DFT results

iron cobalt aluminum silicide Fe5CoAl3Si3 (space group #44)
functional: PBEsol
density of states within about 0.4 eV of the Fermi level: 0.657 states/eV per atom
shear modulus (Hill average): 140.7 GPa
Young's modulus (Hill average): 351.7 GPa
highest zone-centre vibration of the computed cell: 413.5 cm⁻¹
energy of mixing from Co2AlSi and Fe2AlSi in the Fm-3m structure: -21.06 meV/atom
Poisson's ratio (Hill average): 0.249

titanium niobium carbide TiNb2C2 (space group #71)
functional: BEEF-vdW
formation energy: -0.6 eV/atom

HfGe2TiO8 (space group #44)
functional: HSE06
computed smallest direct gap: 3.417 eV

Fr2NaScBr2Cl4 (space group #139)
functional: r2SCAN
static dielectric constant: 8

lithium hexafluorostannate (space group #162)
functional: PET-MAD-S 1.6 (machine-learned potential)
mean lattice thermal conductivity at 300 K: 4.493 W/(m K)
lattice thermal conductivity across the c axis at 300 K: 3.979 W/(m K)
lattice thermal conductivity along the c axis at 300 K: 5.520 W/(m K)
mean lattice thermal conductivity at 300 K with a single isotope of each element: 4.517 W/(m K)

MgCdTeS (space group #6)
functional: evGW0@r2SCAN
computed smallest direct gap: 2.364 eV

cesium sodium cadmium fluoride Cs2NaCdF6 (space group #225), at a pressure of 4 GPa
functional: optPBE-vdW
lowest optical phonon at the zone centre (negative if imaginary): 78.38 cm⁻¹

ScMg6Y intermetallic (space group #123)
functional: HSE06
density of states within about 0.2 eV of the Fermi level: 0.662 states/eV per atom
elastic constant C11: 84.91 GPa
elastic constant C12: 0.44 GPa
elastic constant C13: 42.83 GPa
elastic constant C33: 39.29 GPa
elastic constant C44: 44.06 GPa

LiRuF6 (space group P312), +1.2% biaxial strain in the (0001) plane
functional: HSE06
lattice constant a: 5.013 Å
lattice constant c: 4.634 Å
density: 3.655 g/cm³
mean distance to the nearest neighbour: 1.888 Å
shortest distance from Ru to its first shell of neighbours: 1.856 Å
longest distance from Ru to its first shell of neighbours: 1.856 Å

Sr4Sb2O (space group #107), +2.4% (001) biaxial strain
functional: r2SCAN
strain normal to the (001) plane: -1.742 %

MgPtPd2 intermetallic (space group #123), -1% (001) biaxial strain
functional: HSE06
lowest optical phonon at the zone centre (negative if imaginary): 124.2 cm⁻¹

Hf2Co (space group P-3m1), on the lattice of Hf2Ru
functional: HSE06
remark: without LO-TO splitting
highest zone-center phonon frequency: 167 cm-1

iron gallium silicide FeGaSi (space group #216), lattice parameters set to FeGaGe values
functional: r2SCAN-L
remark: doubtful: the cells may be in different spin or electronic states, so their differences needn't come from the stated change
density of states within about 0.2 eV of the Fermi level: 0.602 states/eV per atom
mean Fermi velocity: 5.013 10⁵ m/s

Cu3AsSeS3 (space group #160)
functional: LDA
volume: 18 Å³/atom

PbZn3SSe3 (space group Pmm2)
functional: PBEsol
lowest optical phonon at the zone centre (negative if imaginary): 14.92 cm⁻¹
mean electronic relative permittivity: 8.069
long-wavelength refractive index (mean over directions): 2.841

cadmium germanium phosphide chalcopyrite
functional: PBEsol
formation energy: -0.1 eV/atom
experiment: formation enthalpy = -97.2 kJ/mol, or -0.252 eV/atom